DFT-r2SCAN run on cubic TiPtSi in F-43m, #216, at 2 GPa finished: lattice constant a = 5.849 Å, density = 8.996 g/cm³, mean distance to the nearest neighbour = 2.533 Å, shortest distance from Pt to its first shell of neighbours = 2.533 Å, longest distance from Pt to its first shell of neighbours = 2.533 Å, change in volume = -1.075 %
DFT-r2SCAN run on orthorhombic TiSi3C4 in Amm2, #38, -2% biaxial strain in the (001) plane finished: lattice constant a = 3.070 Å, lattice constant b = 6.189 Å, lattice constant c = 9.068 Å, density = 3.473 g/cm³, mean distance to the nearest neighbour = 1.888 Å, shortest distance from C to its first shell of neighbours = 1.856 Å
DFT-r2SCAN run on rhombohedral SnGeSeTe in R3m, #160, +3% biaxial strain in the (0001) plane finished: lattice constant a = 4.331 Å, lattice constant c = 21.33 Å, density = 5.720 g/cm³, mean distance to the nearest neighbour = 2.867 Å, shortest distance from Sn to its first shell of neighbours = 2.858 Å, longest distance from Sn to its first shell of neighbours = 2.858 Å
DFT-r2SCAN run on monoclinic Ba2N2Te in C2/m, #12 finished: lattice constant a = 7.975 Å, lattice constant b = 4.586 Å, lattice constant c = 8.313 Å, density = 5.106 g/cm³, mean distance to the nearest neighbour = 2.267 Å, β of the conventional cell = 113.0 °
DFT-r2SCAN run on tetragonal Pb3SnSeTe3 in P4/mmm, #123, +3% biaxial strain in the (001) plane finished: lattice constant a = 4.669 Å, lattice constant c = 12.79 Å, density = 7.156 g/cm³, mean distance to the nearest neighbour = 3.168 Å, shortest distance from Te to its first shell of neighbours = 3.177 Å, longest distance from Te to its first shell of neighbours = 3.304 Å
DFT-HSE06 run on tetragonal MgCdHg2Se4 in I-42m, #121 finished: lattice constant a = 6.126 Å, lattice constant c = 12.17 Å, density = 6.210 g/cm³, mean distance to the nearest neighbour = 2.615 Å, shortest distance from Mg to its first shell of neighbours = 2.584 Å, longest distance from Mg to its first shell of neighbours = 2.584 Å
DFT-HSE06 run on tetragonal ZnIn2Se4 in P-42m, #111, -1% biaxial strain in the (001) plane finished: lattice constant a = 5.750 Å, lattice constant c = 5.796 Å, density = 5.294 g/cm³, mean distance to the nearest neighbour = 2.519 Å, shortest distance from In to its first shell of neighbours = 2.598 Å, longest distance from In to its first shell of neighbours = 2.598 Å [measured: unstrained ZnIn2Se4 (defect chalcopyrite, I-4): density 5.44 g/cm³]
DFT-r2SCAN run on NiAs-type ScTe in P6_3/mmc, #194 finished: lattice constant a = 4.142 Å, lattice constant c = 6.909 Å, density = 5.583 g/cm³, mean distance to the nearest neighbour = 2.950 Å [measured: a = 4.12, c = 6.748 Å (NiAs type), density 5.65 g/cm³ (hexagonal, 298 K)]
r²SCAN+D3(BJ) run on trigonal SnPtS2Te2 in P3m1, #156, -1% biaxial strain in the (0001) plane finished: lattice constant a = 3.796 Å, lattice constant c = 12.08 Å, density = 6.975 g/cm³, mean distance to the nearest neighbour = 2.634 Å, shortest distance from Te to its first shell of neighbours = 2.652 Å, longest distance from Te to its first shell of neighbours = 2.658 Å
DFT-r2SCAN run on SrCuIn in C2/m (remark: doubtful: two programs disagree under PBEsol) finished: lattice constant a = 11.44 Å
DFT-r2SCAN run on orthorhombic Ag2GeS2Te in Imm2, #44 finished: lattice constant a = 4.136 Å, lattice constant b = 12.02 Å, lattice constant c = 6.104 Å, density = 5.256 g/cm³, mean distance to the nearest neighbour = 2.390 Å, mean distance from Ag to its 4 nearest neighbours = 2.612 Å
DFT-HSE06 run on rhombohedral Al2CO in R-3m, #166 finished: lattice constant a = 3.058 Å, lattice constant c = 29.22 Å, density = 3.452 g/cm³, mean distance to the nearest neighbour = 1.947 Å, shortest distance from C to its first shell of neighbours = 1.930 Å, longest distance from C to its first shell of neighbours = 2.186 Å [measured: Al2CO (wurtzite, P63mc): density 3.09 g/cm³ (X-ray density)]